First-principles data

Calculations on MoTiW2Te8 in No. 187 (+1.5% uniaxial strain along [11-20]) with r2SCAN+rVV10 yield a DOS within ~0.4 eV of EF of 0.220 states/eV per atom, a strain energy Es of 1.864 meV/atom and an axial stress under uniaxial loading (tensile positive) of 1.536 GPa.
Calculations on CrLiBr4 in No. 82 with r²SCAN (remark: doubtful: the run may have ended in a false, metastable or unconverged electronic or spin state) yield a DOS within ~0.4 eV of EF of 0.452 states/eV per atom and a max. Γ phonon freq. (computed cell) of 410.9 cm⁻¹.
With r²SCAN, we obtain for CoCs2Cl4F2 in No. 139 (remark: doubtful: the run may have ended in a false, metastable or unconverged electronic or spin state) a DOS within ~0.4 eV of EF of 0.468 states/eV per atom, a near-EF spin polarization of 36.27 %, a max. Γ phonon freq. (computed cell) of 551.5 cm⁻¹ and a maximum local spin moment of 2.610 μB.
Calculations on D0c AlPt3 with HSEsol+SOC yield a DOS within ~0.4 eV of EF of 0.404 states/eV per atom.
With r²SCAN, we obtain for Zr3Ta2HfN6 in No. 187 (on the lattice of HfTa2Nb3N6) a DOS within ~0.4 eV of EF of 0.340 states/eV per atom.
With r2SCAN+rVV10, we obtain for Sc6InBi2S3 in C2/m (on the lattice of Sc6InGa2S3) a DOS within ~0.4 eV of EF of 0.539 states/eV per atom.
With r2SCAN-L, we obtain for Bi3In2SbTe2 in No. 1 a DOS within ~0.4 eV of EF of 0.303 states/eV per atom.
With LDA, we obtain for Ni3Sb in No. 221 a DOS within ~0.4 eV of EF of 0.784 states/eV per atom.
With OFR2, we obtain for Zn4OTe3 in No. 215 a DOS within ~0.4 eV of EF of 0.294 states/eV per atom.
With r²SCAN, we obtain for ZnAs2 in No. 164 (remark: doubtful) a DOS within ~0.4 eV of EF of 0.381 states/eV per atom.
With LDA, we obtain for Rh4Zr4Zn3Mg in No. 107 (-2.4% uniaxial strain along [001]) a DOS within ~0.4 eV of EF of 0.632 states/eV per atom.
With PBEsol, we obtain for MgPd2Pt2 in No. 71 (remark: doubtful: it relaxed to a cell whose proportions differ from the given one's by over 8%) a DOS within ~0.4 eV of EF of 0.957 states/eV per atom.
With PBEsol, we obtain for Cu4Hg4As3P in No. 107 a DOS within ~0.4 eV of EF of 0.335 states/eV per atom.
Calculations on AlCuAgTe3 in No. 1 with PBEsol yield a DOS within ~0.4 eV of EF of 0.450 states/eV per atom and a max. Γ phonon freq. (computed cell) of 314.2 cm⁻¹.
Calculations on CuAu in No. 51 with r2SCAN+rVV10 yield a DOS within ~0.4 eV of EF of 0.305 states/eV per atom.
Calculations on Ti2Hf2SSe7 in No. 156 with optB86b-vdW yield a DOS within ~0.4 eV of EF of 0.282 states/eV per atom.